DFT results

At the DFT (PBEsol) level, monoclinic Ga4Hf12Y6N9 (C2/m, no. 12) shows a cell volume per atom of 16.0 Å^3/atom.

At the DFT (r2SCAN) level, rhombohedral CuErOS (R-3m, no. 166) shows a cell volume per atom of 15.0 Å^3/atom.

At the r2SCAN+rVV10 level, a neutral Li vacancy in LiIn2GaSb2Te2 (P-4m2) shows a total magnetic moment difference (cell with one vacancy minus perfect cell) of 0.00 μ_B.

At the r2SCAN+D3 level, orthorhombic Ti20S21 (Pmm2, no. 25) shows a formation energy per atom of -1.67 eV atom⁻¹.

At the r2SCAN+rVV10 level, orthorhombic BiPtK (Cmcm, no. 63) shows a net magnetic moment μ of 0.00 μB/atom.

According to DFT (r2SCAN), rhombohedral Al2Mg25O28 (R-3m, no. 166) has a net magnetic moment μ of 0.00 μB/atom.

According to DFT (r2SCAN), the (101) surface of tetragonal Ni4NbAs2 (P42/mnm, no. 136) (spin-unpolarized) has a work function φ of 4.43 eV.

According to hybrid DFT (HSE06), Cu2BeTiTe4 (P-42m) has a cell volume per atom of 26.2 Å^3/atom.